Simulation summary

Crystal; System; Method; Remark; Stiffness coefficient C44 [GPa]; Stiffness coefficient C55 [GPa]; Stiffness coefficient C66 [GPa]
polar Pca2₁ ZrO₂ with cation-site fractions of 3.12% Y and 3.12% Nb; fully relaxed, one Zr₃₀YNbO₆₄ special quasirandom structure (SQS), single-domain, x_1 along the long axis and x_3 along P, with P referenced to fluorite; DFT-PBEsol; not checked against measurements; 80; 83; 119
Ce-alloyed polar Pca2₁ ZrO₂ with Ce on 6.25% of cation sites; (001)-oriented film, ε = -2% (biaxial), one Zr₃₀Ce₂O₆₄ special quasirandom structure, monodomain, x1 along the long cell axis, x3 along P referenced to fluorite; DFT (LDA); not checked against measurements; 86; 95; 139